Calculated properties

## melt-quenched amorphous InGaZnO4 (quench rate 270 K/ps), Ga atom (bonded to 4 O; 2.34 Å from the defect) at interstitial H (charge +1; as a hydroxyl; nearest metals Ga at 2.3 Å, Ga at 2.5 Å, In at 3.2 Å, Ga at 3.4 Å and In at 3.5 Å)
r²SCAN results
remark: such values missed their lab check; a learned potential made the glass; includes a lasting rearrangement of the glass
quadrupole coupling C_Q of ⁷¹Ga: 16.1 MHz
field-gradient asymmetry η: 0.51